Calculated properties

PET-OMAD-S (machine-learned potential) run on Cd5S4Te (I-4m2, no. 119) finished: mean atomic volume = 26.4 Å³ per atom
DFT-r2SCAN run on AuScO2 (R-3m, no. 166) finished: mean atomic volume = 13.8 Å³ per atom